Q: What does PBEsol give for Zr3GeO (110) (Cmcm) (t_film = 6.7 Å)?
A: The surface energy is 1.99 J/m2.

Q: What does HSE06 give for the (100) surface of AuAg2Sn (I-4m2) (6.5 Å film) (remark: doubtful: it includes the strain energy of another functional's geometry)?
A: The surface energy is 0.74 J/m2.

Task: estimate the HSE06 result for a (100) slab of zirconium niobium antimonide (ZrNbSb) (Pnma) (t_film = 11.0 Å) (remark: doubtful: it includes the strain energy of another functional's geometry).
Answer: surface energy 2.30 J/m2

Task: estimate the r²SCAN result for a (101) slab of AgIn8 intermetallic (I4/mmm) (t_film = 8.2 Å) (remark: doubtful: the cells may differ in a second way, such as a distortion that only some of them made, so their differences needn't come from the stated change).
Answer: surface energy 0.35 J/m2